Relaxed structures from a DFT study of an As vacancy near the interface of Al2O3 on cation-terminated In0.5Ga0.5As(001)

They can include metastable forms and reference structures, such as a clean host or a free molecule. Learned potentials proposed many of the starting structures, and made any amorphous part.

A periodic cell (Al58As47Ga28H2In28O98, charge +3), relaxed in r2SCAN:
261
Lattice="11.849 0 0 0 11.7451 0 0.4268 0.5867 31.418" pbc="T T T"
In 0.489 0.11 0.02
Ga 9.13 3.127 0.078
O 7.899 10.6 0.123
Ga 2.664 3.305 0.199
In 11.466 6.613 0.255
In 6.161 0.074 0.434
Ga 2.953 9.184 0.847
Ga 9.008 9.289 0.82
As 4.411 4.753 1.504
As 7.682 1.82 1.661
As 10.286 4.725 1.654
As 7.568 7.47 1.724
As 1.709 1.668 1.817
As 1.584 7.49 1.834
As 10.58 10.793 1.884
As 4.456 10.654 2.013
In 0.084 3.237 3.098
In 5.965 3.301 3.066
Ga 9.063 0.39 3.226
Ga 3.154 6.105 3.176
Ga 8.923 6.096 3.231
In 6.049 8.975 3.255
In 0.138 9.145 3.316
Ga 3.043 0.377 3.397
As 1.714 4.679 4.611
As 7.658 10.573 4.612
As 4.474 1.864 4.716
As 10.336 1.892 4.715
As 7.548 4.675 4.697
As 4.365 7.641 4.726
As 10.314 7.628 4.662
As 1.701 10.612 4.815
In 6.08 0.303 6.106
In 0.132 6.169 6.1
Ga 8.994 9.13 6.135
In 11.922 0.399 6.195
Ga 3.065 3.288 6.166
Ga 8.965 3.289 6.195
In 6.008 6.187 6.179
Ga 3.063 9.128 6.224
As 7.599 1.806 7.628
As 10.347 4.778 7.623
As 1.66 7.664 7.626
As 7.624 7.683 7.614
As 10.315 10.629 7.608
As 4.429 10.656 7.609
As 1.651 1.922 7.664
As 4.373 4.762 7.658
Ga 3.062 0.422 9.032
Ga 8.981 0.35 9.097
In 6.017 3.288 9.099
Ga 2.979 6.187 9.123
Ga 9.021 6.238 9.118
In 11.869 9.103 9.07
In 6.042 9.172 9.06
In 11.952 3.413 9.226
As 1.597 10.714 10.427
As 7.616 4.781 10.542
As 4.442 7.629 10.511
As 7.583 10.654 10.545
As 10.336 1.836 10.563
As 4.369 1.872 10.559
As 10.367 7.659 10.634
As 1.579 4.992 10.772
Ga 3.295 9.452 11.559
In 6.049 0.437 12.016
Ga 2.963 3.337 11.999
Ga 9.014 3.344 12.027
Ga 8.947 9.155 11.981
In 11.908 0.349 12.077
In 6.098 6.256 12.084
In 0.203 6.655 12.525
As 4.393 10.595 13.339
As 4.471 4.693 13.438
As 1.633 1.896 13.481
As 7.664 1.88 13.485
As 10.379 4.799 13.516
As 10.314 10.54 13.461
As 7.69 7.674 13.551
Ga 2.983 0.278 14.754
In 11.76 8.713 14.767
In 6.021 9.188 14.85
Ga 8.999 0.317 14.899
In 5.972 3.176 15.036
In 11.817 3.236 15.058
Ga 9.042 6.128 15.118
Ga 3.398 5.846 15.247
As 1.478 10.577 16.02
As 4.505 1.394 16.298
As 7.446 10.807 16.291
As 4.534 7.652 16.397
As 10.361 1.596 16.511
As 7.65 4.541 16.515
As 1.797 4.571 16.473
As 10.416 7.462 16.681
Ga 2.852 9.134 17.358
Ga 8.784 9.131 17.459
Ga 3.092 2.756 17.662
In 6.479 6.437 17.8
In 0.419 0.397 17.992
Ga 8.876 2.823 18.045
O 1.549 8.022 18.12
In 6.111 0.369 18.326
O 7.392 8.181 18.343
In 1.217 6.038 18.527
O 1.622 2.028 18.6
O 7.869 1.475 18.927
O 4.315 3.343 18.927
H 9.622 3.733 19.043
O 2.767 10.1 19.025
O 8.746 10.177 19.084
O 3.24 6.002 19.535
O 4.353 0.715 19.573
Al 1.353 8.991 19.579
O 5.726 10.246 19.631
Al 7.235 9.291 19.74
Al 4.533 4.837 19.793
O 5.972 5.887 19.756
O 11.497 9.289 19.792
O 0.772 4.517 19.863
O 11.667 11.721 19.924
Al 1.175 2.837 20.123
Al 10.196 10.603 20.111
Al 4.032 10.797 20.119
O 11.984 6.941 20.515
Al 4.416 2.239 20.597
Al 8.037 1.45 20.757
O 11.46 2.442 20.821
O 6.302 2.212 20.878
O 2.357 8.368 20.904
O 9.591 0.447 21.109
O 2.64 2.868 21.107
Al 3.09 6.826 21.072
O 7.215 8.194 21.162
Al 0.489 5.46 21.32
Al 11.058 8.295 21.313
O 4.751 4.024 21.36
Al 6.217 6.707 21.356
O 9.616 9.486 21.37
O 8.594 3.066 21.505
Al 11.431 0.797 21.638
O 3.217 10.628 21.769
Al 6.766 3.663 21.916
O 7.357 11.906 21.911
Al 10.317 3.249 21.958
O 2.166 5.633 22.04
O 4.575 6.891 21.978
O 4.346 1.175 22.166
O 10.968 4.872 22.25
O 6.954 5.418 22.329
O 1.266 0.895 22.375
O 9.94 7.352 22.435
Al 3.103 4.036 22.458
Al 8.534 8.52 22.468
O 0.381 9.05 22.483
Al 2.196 9.255 22.457
Al 6.012 1.053 22.637
Al 8.996 11.471 22.813
Al 2.9 12.098 22.807
O 10.879 11.406 23.022
O 11.034 2.279 23.255
O 6.546 2.669 23.36
Al 10.291 6.012 23.5
O 1.621 3.715 23.602
O 2.91 8.069 23.603
O 8.583 9.931 23.643
O 4.195 4.705 23.71
Al 1.058 2.027 23.792
Al 3.828 6.516 23.827
O 7.64 7.658 23.799
Al 11.838 10.195 23.803
O 8.852 1.144 23.953
Al 7.272 5.968 24.038
O 1.829 10.308 24.051
O 8.959 5.149 24.228
O 2.824 1.267 24.348
O 11.783 6.335 24.428
O 6.194 12.18 24.387
Al 7.351 1.757 24.62
Al 1.209 5.081 24.726
O 5.331 6.785 24.707
Al 10.336 1.648 24.903
Al 2.436 8.948 25.078
Al 8.206 8.91 25.075
O 12.115 1.416 25.235
Al 5.075 4.578 25.245
O 6.825 4.746 25.242
O 2.658 5.918 25.246
O 11.052 9.524 25.223
O 6.388 9.514 25.378
O 9.5 7.529 25.529
Al 8.563 4.116 25.701
Al 11.436 7.744 25.692
O 10.263 3.331 25.775
Al 3.715 1.418 25.879
Al 5.431 8.128 25.874
Al 6.102 11.187 25.858
O 4.664 2.97 25.977
O 7.855 2.496 26.086
O 1.278 8.288 26.2
O 3.761 8.717 26.197
O 1.066 4.277 26.308
O 9.772 12.214 26.271
O 4.595 11.764 26.547
O 8.62 9.664 26.683
Al 10.312 10.475 26.687
Al 0.762 1.02 26.843
O 4.563 5.318 26.895
Al 2.648 5.076 27.019
O 11.165 6.548 27.043
Al 9.4 6.625 27.041
O 2.419 1.458 27.122
Al 11.444 3.642 27.081
O 6.596 7.443 27.074
O 12.117 11.146 27.058
O 8.755 5.01 27.249
O 6.968 12.02 27.209
Al 8.483 1.238 27.363
Al 2.625 8.068 27.583
Al 4.889 3.628 27.744
O 11.584 2.052 27.877
O 1.945 6.425 27.979
Al 7.653 8.805 28.023
Al 5.623 6.301 28.113
O 3.131 3.781 28.215
O 10.836 9.426 28.209
Al 5.43 12.072 28.348
Al 12.132 6.188 28.437
O 4.189 7.534 28.402
O 6.083 9.69 28.438
O 4.941 2.062 28.49
O 6.302 4.582 28.477
O 8.886 7.433 28.458
O 8.864 2.629 28.553
Al 12.224 10.392 28.616
Al 3.108 1.923 28.748
Al 8.05 4.185 28.707
O 11.764 4.478 28.68
O 1.971 9.493 28.689
O 9.246 12.01 28.812
O 3.724 11.874 29.146
Al 10.541 1.412 29.209
Al 5.212 8.542 29.42
Al 10.009 8.448 29.451
O 8.448 9.46 29.535
O 6.205 7.09 29.737
O 11.45 7.158 29.678
O 11.757 11.761 29.714
Al 3.035 10.443 29.752
Al 8.081 11.122 29.772
O 6.528 11.995 29.834
O 1.763 2.128 29.937
Al 0.655 3.522 30
O 8.354 4.727 30.43
O 10.915 2.663 30.576
O 4.201 9.361 30.586
H 4.187 3.29 30.691
O 1.487 4.641 31.071
O 10.493 8.809 31.176
O 2.158 10.767 31.25
In 6.99 6.2 31.399

A periodic cell (Al58As47Ga28H2In28O98, charge -4, net moment 1 μB), relaxed in r2SCAN:
261
Lattice="11.849 0 0 0 11.7451 0 0.4268 0.5867 31.418" pbc="T T T"
In 6.609 5.538 0.042
In 0.447 0.135 0.072
Ga 9.148 3.143 0.087
O 7.911 10.631 0.117
Ga 2.673 3.411 0.341
In 11.407 6.627 0.317
In 6.162 0.089 0.456
Ga 2.909 9.202 0.885
Ga 8.968 9.295 0.905
As 4.27 4.926 1.575
As 7.628 1.889 1.653
As 10.226 4.742 1.69
As 1.644 1.714 1.839
As 7.469 7.57 1.781
As 1.497 7.552 1.876
As 10.527 10.839 1.905
As 4.418 10.686 2.012
In 5.859 3.396 3.041
Ga 8.978 0.428 3.244
In 11.879 3.276 3.171
Ga 2.992 6.131 3.283
Ga 8.832 6.167 3.258
Ga 2.986 0.406 3.414
In 5.99 9.043 3.357
In 0.056 9.206 3.379
As 4.444 1.875 4.714
As 10.276 1.894 4.736
As 1.613 4.695 4.727
As 7.485 4.694 4.701
As 10.281 7.626 4.702
As 7.609 10.632 4.681
As 4.285 7.663 4.766
As 1.671 10.631 4.852
In 5.994 0.328 6.185
In 11.871 0.413 6.24
Ga 3.014 3.267 6.198
Ga 8.892 3.29 6.216
In 5.934 6.198 6.209
In 11.898 6.201 6.216
Ga 8.938 9.133 6.159
Ga 3.002 9.134 6.3
As 7.563 7.687 7.625
As 10.284 10.606 7.626
As 7.568 1.793 7.682
As 1.637 1.878 7.708
As 4.368 4.697 7.677
As 10.288 4.731 7.674
As 1.636 7.649 7.718
As 4.389 10.632 7.686
Ga 8.943 0.312 9.14
Ga 8.934 6.218 9.117
Ga 2.968 0.334 9.153
In 5.975 3.25 9.186
Ga 3.037 6.155 9.172
In 5.974 9.127 9.154
In 11.859 9.165 9.155
In 11.91 3.362 9.26
As 10.338 1.746 10.614
As 4.359 1.785 10.625
As 7.629 4.714 10.598
As 4.431 7.593 10.576
As 10.302 7.625 10.59
As 1.7 10.537 10.583
As 7.57 10.602 10.608
As 1.604 4.899 10.764
Ga 8.943 9.084 12.037
In 5.949 0.275 12.122
Ga 3.008 3.305 12.067
Ga 9.025 3.268 12.084
In 6.011 6.137 12.092
Ga 2.688 8.638 12.115
In 11.928 11.954 12.063
In 0.325 6.78 12.361
As 4.276 10.34 13.282
As 10.478 4.767 13.45
As 1.659 1.768 13.486
As 7.627 1.802 13.505
As 10.382 10.398 13.546
As 4.318 4.774 13.562
As 7.633 7.591 13.595
Ga 3.028 11.859 14.723
Ga 2.824 6.606 14.787
In 11.948 8.438 14.753
In 5.916 9.121 14.908
Ga 9.044 12.004 14.889
In 5.899 3.197 14.968
In 11.929 3.234 15.035
Ga 9.025 5.996 15.02
As 1.506 10.465 16.073
As 4.48 1.384 16.281
As 1.943 4.637 16.297
As 7.495 10.712 16.294
As 10.42 1.569 16.483
As 7.625 4.481 16.499
As 4.497 7.556 16.472
As 10.366 7.351 16.675
Ga 2.838 9.01 17.456
Ga 8.794 9.073 17.511
Ga 3.093 2.852 17.576
In 6.457 6.427 17.762
Ga 8.893 2.797 17.942
In 0.497 0.374 17.956
In 0.559 5.997 17.978
In 6.095 0.361 18.206
O 1.525 7.842 18.192
O 7.443 8.115 18.434
O 1.644 2.079 18.567
O 7.874 1.469 18.9
O 4.37 3.289 18.924
H 9.637 3.673 18.994
O 2.685 9.975 19.112
O 8.737 10.159 19.159
O 3.469 6.004 19.52
O 4.345 0.651 19.595
O 0.759 4.675 19.711
Al 4.66 4.803 19.746
Al 1.239 8.703 19.671
Al 7.206 9.284 19.742
O 5.675 10.159 19.67
O 6.159 5.782 19.797
O 11.433 9.322 19.835
O 11.685 11.754 19.926
Al 1.192 2.986 20.006
Al 3.99 10.726 20.089
Al 10.2 10.662 20.102
Al 4.407 2.22 20.525
O 12.01 7.135 20.61
Al 8.069 1.469 20.702
O 11.53 2.517 20.796
O 6.326 2.183 20.874
Al 3.211 6.806 20.99
O 2.407 8.323 20.982
O 9.637 0.524 21.103
O 2.634 2.948 21.052
Al 0.563 5.577 21.189
O 7.249 8.215 21.208
Al 6.274 6.696 21.337
O 4.818 4.009 21.355
Al 11.031 8.421 21.398
O 8.621 3.105 21.47
O 9.62 9.659 21.507
Al 11.489 0.843 21.568
O 3.242 10.639 21.813
Al 10.359 3.308 21.896
Al 6.761 3.681 21.866
O 7.403 11.904 21.879
O 2.22 5.658 21.981
O 4.645 6.929 22.009
O 11.032 4.951 22.148
O 4.354 1.24 22.155
O 7.01 5.426 22.34
O 1.298 0.932 22.366
Al 3.146 4.073 22.405
Al 6.045 1.088 22.546
O 9.925 7.429 22.469
Al 8.509 8.584 22.513
O 0.406 9.127 22.528
Al 2.231 9.265 22.473
Al 9.048 11.449 22.758
Al 2.934 12.14 22.786
O 10.926 11.486 23.051
O 11.066 2.375 23.24
O 6.585 2.691 23.321
Al 10.367 6.034 23.432
O 1.667 3.751 23.592
O 4.219 4.751 23.685
O 2.937 8.107 23.653
O 8.563 9.97 23.711
Al 1.081 2.073 23.759
Al 3.856 6.558 23.784
O 7.639 7.672 23.842
Al 11.882 10.276 23.843
O 8.889 1.148 23.904
Al 7.394 5.957 24.004
O 1.855 10.344 24.11
O 9.052 5.158 24.192
O 2.853 1.31 24.331
O 6.217 12.192 24.329
O 11.814 6.358 24.422
Al 7.387 1.757 24.551
Al 1.244 5.096 24.719
Al 10.371 1.644 24.841
O 5.287 6.786 24.779
Al 8.2 8.922 25.115
Al 2.45 8.982 25.115
O 12.148 1.407 25.193
Al 5.104 4.71 25.238
O 6.881 4.791 25.219
O 11.071 9.548 25.231
O 2.685 5.925 25.259
O 6.373 9.524 25.395
O 9.519 7.554 25.554
Al 8.615 4.112 25.667
Al 11.451 7.761 25.701
O 10.3 3.323 25.752
Al 6.106 11.22 25.809
Al 3.747 1.486 25.854
O 4.689 3.05 25.944
Al 5.421 8.141 25.924
O 7.883 2.497 26.022
O 1.288 8.299 26.218
O 3.763 8.761 26.246
O 9.799 12.204 26.223
O 1.081 4.289 26.296
O 4.61 11.809 26.496
O 8.622 9.679 26.704
Al 10.322 10.482 26.7
Al 0.793 1.027 26.812
O 4.595 5.362 26.929
Al 2.669 5.099 27.022
O 2.443 1.491 27.092
Al 11.464 3.645 27.076
Al 9.43 6.64 27.057
O 11.194 6.564 27.057
O 6.617 7.458 27.087
O 12.145 11.155 27.059
O 8.809 5.014 27.202
O 6.983 12.029 27.163
Al 8.515 1.223 27.309
Al 2.637 8.085 27.62
Al 4.923 3.652 27.721
O 11.601 2.043 27.833
O 1.952 6.437 27.99
Al 7.649 8.815 28.048
O 3.163 3.797 28.191
Al 5.669 6.315 28.16
O 10.849 9.441 28.218
Al 5.458 12.079 28.336
O 4.959 2.072 28.442
O 8.921 2.603 28.449
O 6.367 4.574 28.436
O 4.199 7.547 28.422
O 6.066 9.692 28.445
Al 12.141 6.194 28.475
O 8.901 7.452 28.461
Al 12.236 10.414 28.631
Al 3.124 1.946 28.739
Al 8.126 4.162 28.661
O 11.792 4.473 28.671
O 1.984 9.515 28.699
O 9.274 11.999 28.772
O 3.751 11.879 29.109
Al 10.566 1.419 29.187
Al 5.22 8.543 29.463
Al 10.009 8.469 29.479
O 8.448 9.489 29.52
O 6.228 7.101 29.749
O 11.462 7.189 29.695
O 11.763 11.773 29.708
Al 3.052 10.472 29.77
Al 8.112 11.153 29.787
O 6.559 12.027 29.808
O 1.76 2.117 29.884
Al 0.682 3.519 30.02
O 8.568 4.689 30.28
O 10.945 2.643 30.553
O 4.192 9.375 30.601
H 4.114 3.319 30.765
O 1.493 4.667 31.051
O 10.441 8.824 31.199
O 2.155 10.813 31.236

A periodic cell (Al58As47Ga28H2In28O98, charge -4, net moment 1 μB), relaxed in r2SCAN:
261
Lattice="11.849 0 0 0 11.7451 0 0.4268 0.5867 31.418" pbc="T T T"
In 6.61 5.561 0.042
In 0.451 0.138 0.078
Ga 9.15 3.156 0.09
O 7.915 10.64 0.121
Ga 2.679 3.421 0.343
In 11.405 6.651 0.323
In 6.17 0.105 0.463
Ga 2.919 9.216 0.887
Ga 8.976 9.312 0.916
As 4.279 4.943 1.574
As 7.636 1.908 1.66
As 10.234 4.758 1.695
As 1.652 1.728 1.843
As 7.478 7.59 1.791
As 1.504 7.574 1.883
As 10.535 10.861 1.91
As 4.424 10.705 2.017
In 5.878 3.429 3.05
In 0.048 3.298 3.18
Ga 8.999 0.462 3.256
Ga 3.009 6.157 3.284
Ga 8.851 6.196 3.268
Ga 3 0.435 3.423
In 6.006 9.072 3.366
In 0.075 9.24 3.389
As 4.457 1.913 4.72
As 1.631 4.729 4.729
As 7.512 4.722 4.713
As 10.306 7.659 4.708
As 7.631 10.665 4.682
As 10.3 1.922 4.757
As 4.303 7.687 4.771
As 1.682 10.673 4.87
In 6.027 0.377 6.178
Ga 3.038 3.318 6.206
Ga 8.936 3.34 6.244
In 5.967 6.234 6.217
In 11.922 6.233 6.232
Ga 8.974 9.181 6.162
In 11.894 0.453 6.283
Ga 3.01 9.158 6.3
As 7.622 7.715 7.612
As 7.601 1.834 7.684
As 1.642 1.971 7.732
As 4.393 4.746 7.689
As 10.315 4.795 7.714
As 1.656 7.683 7.739
As 10.32 10.622 7.662
As 4.41 10.669 7.654
Ga 3.007 0.403 9.088
Ga 8.987 0.369 9.143
In 6.042 9.187 9.085
In 6.018 3.304 9.183
Ga 3.046 6.182 9.201
Ga 9.021 6.338 9.187
In 11.803 9.083 9.221
In 11.963 3.495 9.346
As 4.517 7.654 10.518
As 1.656 10.647 10.475
As 4.389 1.807 10.582
As 10.364 1.828 10.624
As 7.667 4.769 10.59
As 7.616 10.625 10.578
As 10.466 7.492 10.795
As 1.645 5.052 10.903
Ga 2.892 8.983 11.846
Ga 3.03 3.319 12.009
Ga 8.988 9.051 11.961
In 6 0.323 12.057
In 11.936 0.278 12.071
Ga 9.081 3.37 12.126
In 6.054 6.183 12.092
In 1.379 7.148 13.016
As 4.319 10.448 13.284
As 10.559 4.899 13.416
As 1.664 1.834 13.486
As 7.667 1.819 13.465
As 4.527 4.578 13.511
As 10.27 10.517 13.481
As 7.672 7.617 13.592
Ga 2.999 11.92 14.714
Ga 2.977 6.012 14.774
In 11.675 8.691 14.764
In 5.92 9.109 14.848
Ga 8.98 0.292 14.873
In 6.006 3.095 15.017
In 11.849 3.263 15.005
Ga 9.046 5.979 15.012
As 1.462 10.526 16.057
As 4.468 1.373 16.298
As 4.415 7.498 16.295
As 7.452 10.709 16.279
As 1.825 4.57 16.439
As 10.37 1.578 16.474
As 7.627 4.501 16.532
As 10.318 7.381 16.693
Ga 2.817 8.995 17.329
Ga 8.725 9.047 17.485
Ga 3.07 2.814 17.605
In 6.345 6.425 17.718
In 0.432 0.393 17.928
Ga 8.875 2.805 17.971
In 0.487 6.072 18.121
In 6.083 0.349 18.206
O 1.527 7.885 18.154
O 7.324 8.119 18.381
O 1.641 2.009 18.598
O 7.854 1.455 18.907
O 4.349 3.262 18.937
H 9.636 3.648 19.037
O 2.747 9.974 19.046
O 8.722 10.105 19.139
O 3.417 5.971 19.501
O 4.34 0.643 19.593
Al 1.332 8.866 19.572
O 0.748 4.591 19.722
Al 4.62 4.782 19.748
Al 7.184 9.25 19.734
O 5.676 10.158 19.685
O 6.103 5.781 19.768
O 11.494 9.293 19.829
O 11.656 11.717 19.903
Al 1.176 2.917 20.028
Al 10.194 10.596 20.088
Al 4.004 10.723 20.084
Al 4.393 2.196 20.538
O 11.872 6.977 20.523
Al 8.044 1.435 20.708
O 11.504 2.46 20.809
O 6.302 2.158 20.887
O 2.323 8.292 20.942
Al 3.148 6.779 20.968
O 9.607 0.465 21.098
O 2.62 2.903 21.072
Al 0.518 5.491 21.196
O 7.231 8.174 21.19
Al 6.235 6.671 21.319
Al 11.038 8.326 21.345
O 4.794 3.988 21.356
O 9.628 9.548 21.444
O 8.599 3.061 21.484
Al 11.465 0.784 21.559
O 3.203 10.598 21.781
Al 10.334 3.25 21.914
Al 6.737 3.653 21.874
O 7.381 11.884 21.896
O 2.178 5.628 21.975
O 4.596 6.906 21.977
O 4.335 1.184 22.16
O 11.012 4.879 22.186
O 6.976 5.404 22.328
O 1.273 0.89 22.363
Al 3.119 4.047 22.41
O 9.919 7.369 22.468
Al 8.517 8.532 22.486
O 0.374 9.039 22.526
Al 2.19 9.224 22.451
Al 6.022 1.061 22.564
Al 9.021 11.444 22.77
Al 2.905 12.09 22.789
O 10.903 11.428 23.019
O 11.045 2.329 23.256
O 6.56 2.668 23.333
Al 10.348 5.988 23.442
O 1.649 3.717 23.596
O 2.911 8.077 23.628
O 4.198 4.731 23.678
O 8.568 9.934 23.673
Al 1.059 2.035 23.758
Al 3.837 6.535 23.769
O 7.628 7.649 23.828
Al 11.845 10.213 23.816
O 8.875 1.126 23.92
Al 7.365 5.937 23.997
O 1.825 10.31 24.073
O 9.019 5.128 24.194
O 2.832 1.269 24.332
O 6.205 12.171 24.342
O 11.794 6.322 24.431
Al 7.37 1.74 24.563
Al 1.228 5.067 24.721
O 5.272 6.774 24.756
Al 10.354 1.637 24.867
Al 8.193 8.902 25.095
Al 2.43 8.956 25.092
O 12.131 1.389 25.204
Al 5.079 4.689 25.235
O 6.853 4.774 25.218
O 11.052 9.524 25.23
O 2.669 5.905 25.251
O 6.365 9.509 25.38
O 9.503 7.531 25.549
Al 8.591 4.102 25.674
Al 11.434 7.735 25.697
O 10.284 3.316 25.763
Al 6.096 11.198 25.821
Al 3.73 1.462 25.854
O 4.666 3.033 25.942
Al 5.409 8.126 25.906
O 7.869 2.485 26.028
O 1.272 8.282 26.205
O 3.747 8.744 26.222
O 9.785 12.193 26.236
O 1.069 4.271 26.303
O 4.598 11.792 26.501
O 8.609 9.666 26.687
Al 10.312 10.467 26.697
Al 0.779 1.013 26.821
O 4.578 5.351 26.923
Al 2.653 5.087 27.024
O 2.431 1.477 27.096
Al 11.452 3.636 27.086
Al 9.411 6.632 27.06
O 11.176 6.554 27.064
O 6.6 7.449 27.077
O 12.132 11.14 27.059
O 8.785 5.008 27.205
O 6.974 12.016 27.17
Al 8.502 1.215 27.324
Al 2.622 8.078 27.609
Al 4.91 3.642 27.721
O 11.588 2.034 27.839
O 1.937 6.431 27.986
Al 7.633 8.813 28.038
O 3.151 3.786 28.192
Al 5.653 6.309 28.154
O 10.831 9.437 28.219
Al 5.448 12.065 28.343
O 4.95 2.061 28.442
O 6.349 4.568 28.438
O 4.184 7.545 28.411
O 6.046 9.691 28.426
O 8.902 2.6 28.454
Al 12.127 6.19 28.483
O 8.884 7.451 28.46
Al 12.22 10.405 28.635
Al 3.115 1.935 28.74
Al 8.108 4.158 28.668
O 11.784 4.468 28.678
O 1.97 9.506 28.695
O 9.266 11.998 28.784
O 3.739 11.871 29.11
Al 10.564 1.41 29.2
Al 5.206 8.542 29.452
Al 9.99 8.468 29.481
O 8.426 9.486 29.516
O 6.215 7.103 29.739
O 11.447 7.189 29.701
O 11.761 11.767 29.712
Al 3.038 10.464 29.769
Al 8.104 11.151 29.796
O 6.547 12.017 29.817
O 1.755 2.113 29.889
Al 0.681 3.519 30.027
O 8.562 4.692 30.281
O 10.942 2.643 30.558
O 4.185 9.373 30.596
H 4.12 3.333 30.763
O 1.497 4.669 31.048
O 10.437 8.842 31.195
O 2.152 10.814 31.238
